With GGA-PBE, we obtain for B2 AuY(110) surface (thickness t = 7.6 Å) a mean density of states in a window of roughly ±0.2 eV centred on E_F of 0.857 states/eV per atom.